r2SCAN meta-GGA gives Ca2MgPtO6 [C2/m] a platinum site moment of 0.58 μ_B.
r2SCAN+U predicts that NaBaNpCl6 [P-31c] has an E_form of -2.47 eV atom⁻¹.
r2SCAN meta-GGA gives Pd2AuGa2 [P4/mbm] a density of states at the Fermi energy of 0.30 per eV per atom.
r2SCAN meta-GGA gives Ga5Bi [Cmmm] an interband imaginary permittivity ε″ at 3 eV of 11 and an interband imaginary permittivity ε″ at 5 eV of 2.2.